## wurtzite AlN (P63mc), Ge on N's site, charge 0, spin 1/2, about C1 symmetry, nucleus: Al with 4 N at 1.87 to 1.90 Å, 4.83 Å from the atom with the most spin
PBEsol on HSE06 geometries results
remark: the sign means little, as η is near 1
²⁷Al CQ: 2.12 MHz